First-principles data

diamond cubic Si (Fd-3m), interstitial V, charge +2, 3 unpaired electrons by DFT-HSE06 → vanadium–silicon distance for the 4 closest silicon neighbors 2.47 Å, radial force constant kr between V and each of its 4 nearest Si neighbours 4.8 eV/Å², interatomic distance r between V and its 5th–10th closest Si atoms 2.75 Å, bond-stretching force constant k between V and its 5th through 10th closest Si atoms 2.4 eV/Å²
zinc-blende Ge0.5Si0.5 (F-43m), substitutional vanadium impurity at the Ge site, ordered structure, charge state -1, 2 unpaired electrons by DFT-PBEsol (remark: from a small supercell, whose images affect the defect strongly) → vanadium–silicon distance for the 4 closest silicon neighbors 2.40 Å, radial force constant kr between V and each of its 4 nearest Si neighbours 8.2 eV/Å²